Calculated properties

Formula; Symmetry; Theory; Remark; Result
Pb2DyUS6; R3; HSE06; 4f levels left out; calculated least direct gap 2.35 eV
magnesium metaphosphate; C2/c, monoclinic; HSE06; -; "calculated least direct gap 7.88 eV; calculated band gap with spin-orbit coupling 7.74 eV"
Ca2Rh3CuSn4 intermetallic; P-4m2, tetragonal; r²SCAN; -; "absorption of a small sphere in water (400 to 700 nm) 31 μm²/μm³; absorption of a small sphere in water (700 to 1350 nm) 5.0 μm²/μm³"
Sr3Ag7Ge4; C2/m; r²SCAN; -; "mean Bader basin volume (Sr) 18.7 Å³; mean Bader basin volume (Ag) 22.1 Å³; mean Bader basin volume (Ge) 23.3 Å³"
SrY2In2 intermetallic; P4/mbm, tetragonal; r²SCAN; -; "plasma frequency 2.57 eV; rms Fermi velocity 3.86 ×10⁵ m/s; resistivity times mean free path 32.3 ×10⁻¹⁶ Ω m²; lowest plasma frequency 1.67 eV; highest plasma frequency 3.77 eV; resistivity times mean free path along best axis 17.0 ×10⁻¹⁶ Ω m²"
HfNiRhPd; Pmmm; r²SCAN; -; "mean Bader basin volume (Hf) 12.0 Å³; mean Bader basin volume (Ni) 12.6 Å³; mean Bader basin volume (Rh) 17.0 Å³; mean Bader basin volume (Pd) 16.6 Å³"
hafnium aluminum silicide Hf2AlSi3; Amm2, orthorhombic; r²SCAN; metallic, and in good metals electrons carry most of the heat; "bulk over shear modulus 1.35; longitudinal sound speed 5.80 km/s; transverse sound speed 3.54 km/s; mean sound speed 3.91 km/s; Debye temperature 457 K; minimum lattice thermal conductivity 1.1 W/(m K)"
cerium copper germanide CeCuGe; P63/mmc, hexagonal; r²SCAN; -; "field gradient Vzz (Cu) 8.02 ×10²¹ V/m²; field gradient's asymmetry (Cu) 0.00; quadrupole coupling size (Cu) 42.7 MHz; highest NQR line (Cu) 21.3 MHz; field gradient Vzz (Ge) -2.23 ×10²¹ V/m²; field gradient's asymmetry (Ge) 0.00"
rubidium calcium cerium chloride RbCa2CeCl8; P2/m, monoclinic; r2SCAN+U; -; "electron density of states mass 20 m_e; effective density of conduction states at 300 K 2.2e+21 per cm³; distance to the next conduction band of its spin 0.00 eV; distance to the conduction bottom of the other spin 0.85 eV; hole density of states mass 21 m_e; effective density of valence states at 300 K 2.5e+21 per cm³"
lanthanum palladium copper germanide LaPdCuGe2; P4/nmm, tetragonal; r²SCAN; -; "elastic constant (C11) 173 GPa; elastic constant (C12) 57.0 GPa; elastic constant (C13) 92.1 GPa; elastic constant (C33) 148 GPa; elastic constant (C44) 55.9 GPa; elastic constant (C66) 37.9 GPa"
SrBaOTe; Cmcm, orthorhombic; r2SCAN+rVV10; -; "electron density of states mass 0.93 m_e; effective density of conduction states at 300 K 2.3e+19 per cm³; distance to the next conduction band 0.00 eV; hole mass 0.53 m_e; hole density of states mass 0.81 m_e; effective density of valence states at 300 K 1.8e+19 per cm³"
K3UI2Br6; C2/m; r2SCAN+U; -; "mean Bader basin volume (K) 23.8 Å³; mean Bader basin volume (U) 18.9 Å³; mean Bader basin volume (I) 66.4 Å³; mean Bader basin volume (Br) 41.7 Å³"